Formula & Symmetry & Theory & Shear modulus μ [GPa] & Young's modulus of elasticity [GPa] \\
\hline
LiMnI3 & C2/m & r2SCAN+U+rVV10 & 6 & 15 \\
La3BiO & Pm-3m & r2SCAN+rVV10 & 29 & 77 \\
Ca4NF5 & Immm & r2SCAN+rVV10 & 44 & 110 \\
Ca6Si2O & P2_1/c & r2SCAN+rVV10 & 33 & 76 \\